First-principles data

CHfN2Ti2 in #156, neutral C self-interstitial (C_i), 24-site supercell by LDA => density of states within about 0.4 eV of the Fermi level 0.341 states/eV per atom
Mo2NbW2 in #107, Pb dopant on a Mo site (Pb_Mo) (next to 4 Nb and 4 W), x_Pb = 25% by WC => density of states within about 0.4 eV of the Fermi level 0.759 states/eV per atom
NbHfTe4 in P-6m2, neutral Te-on-Nb antisite, 24-atom cell by rev-vdW-DF2 => density of states within about 0.4 eV of the Fermi level 0.537 states/eV per atom
CNTaW in #25, neutral vacancy on the N sublattice (V_N), 32-site supercell by GGA-PBE => density of states within about 0.4 eV of the Fermi level 0.236 states/eV per atom
C15 Pt2Y, neutral vacancy on the Y sublattice (V_Y), 24-site supercell by LDA (remark: doubtful) => density of states within about 0.4 eV of the Fermi level 0.630 states/eV per atom
AsBe3La2P3 in #187 by GGA-PBEsol => density of states within about 0.4 eV of the Fermi level 0.219 states/eV per atom
Ru2IrCo in P3m1 by GGA-PBEsol => density of states within about 0.4 eV of the Fermi level 1.036 states/eV per atom, spin polarisation near the Fermi level -7.21 %, largest spin moment on one atom 1.724 μB
Hf2YZr in #25, W dopant on a Hf site (W_Hf) (next to 6 Hf, 2 Y and 4 Zr), x_W = 25% by TPSS => density of states within about 0.4 eV of the Fermi level 1.159 states/eV per atom